Crystal  Symmetry  Case  Functional  Remark  Hole mass (harmonic mean over directions) [m_e]
CaMoO4  I41/a, No. 88  at 16 GPa  GLLB-SC  doubtful  2.526
Al2SnS  I-42d, No. 122  -  TM  -  1.000